DFT results

## diamond cubic silicon
DFT-LDA results
GH: 65.57 GPa
Hill-averaged Young's modulus: 160.5 GPa
elastic tensor component C11: 163.7 GPa
elastic tensor component C12: 63.31 GPa
elastic tensor component C44: 78.43 GPa
expt.: shear modulus 67 GPa (polycrystal, 298 K), Young's modulus 160 GPa (diamond), C11 165.7 GPa (cubic, single crystal), C12 63.9 GPa (diamond, 300 K), C44 79.56 GPa (cubic, single crystal)

## B2 AgMg, at p = 12 GPa
PBE+D3(BJ) results
DOS within ~0.2 eV of EF: 0.255 states/eV per atom
Fermi velocity averaged over the Fermi surface: 13.06 10⁵ m/s
direction-averaged Drude plasma frequency: 8.932 eV
ρ × λ (directional average): 8.474 10⁻¹⁶ Ω m²

## rock-salt lead selenide
DFT (PBE) results
ρ_calc: 7.906 g/cm³
average nearest-neighbor distance: 3.109 Å
lattice parameter along the a axis: 6.218 Å
mean Se-site bond distance (CN = 6): 3.109 Å
expt.: density 8.269 g/cm³ (clausthalite, X-ray), a = 6.12 Å (cF8)

## TiTaVSi6 (space group P2)
MACE-MPA-0 (machine-learned potential) results
lowest zone-centre optic mode frequency (negative when imaginary): 143.3 cm⁻¹

## As2GaIn (space group P3m1), at p = 6 GPa
RPBE results
computed band gap: 0.00 eV
expt.: Ga0.5In0.5As (alloy, F-43m): band gap 0.72 eV (polycrystal, 300 K, direct, n = 5e16 to 2.5e18 cm-3, photoconductivity)

## CdLaLiSb2 (space group Pmmm)
AM05 results
elastic Debye temperature θD: 230.1 K

## ScIn2AlO6 (space group R3)
SevenNet-l3i5+D3(BJ) (machine-learned potential) results
average volume per atom: 11.4 Å3/atom

## diruthenium phosphide (space group Pnma)
DFT (PBE) results
DOS within ~0.4 eV of EF: 0.897 states/eV per atom